First-principles data

We ran LDA on trigonal TiMoN2 (space group P-3m1) and found that its mass density is 7.599 g cm⁻³, its average nearest-neighbor distance ⟨dNN⟩ is 2.114 Å, its unit-cell parameter a is 2.810 Å, its unit-cell edge length c is 5.489 Å and its mean distance between the titanium site and the 6 closest atoms is 2.102 Å.
We ran PBE on cubic cobalt rhodium oxide (space group Fd-3m) ((001) biaxial strain, ε = -2.25%) and found that its mass density is 7.102 g cm⁻³, its average nearest-neighbor distance ⟨dNN⟩ is 1.988 Å, its shortest Co nearest-neighbour distance is 1.961 Å, its d_max from Co to its first coordination shell is 1.961 Å and its (001) out-of-plane strain is 2.498 %.